Calculated properties

Formula	Symmetry	System	Method	Isotropic ¹⁴N hfcc [MHz]	¹⁴N dipolar HFCC A_dip (A∥ = A_iso + 2A_dip) [MHz]	¹⁴N quadrupole coupling constant e²qQ/h [MHz]	Asymmetry of the EFG tensor	Spin-up minus spin-down electron count in the atom's Voronoi cell [electrons]	Ns↑ − Ns↓ in the atom's PAW sphere [electrons]
wurtzite AlN	P63mc	Sc on Al's site next to interstitial N, charge +2, spin 1/2, about Cs symmetry, nucleus: N with 1 N at 1.18 Å, 1 Al at 1.93 Å and 1 Sc at 2.34 Å, part of the defect and with the most spin, mean of 2 alike	HSE06	15.4	23.2	5.00	0.15	0.399	0.009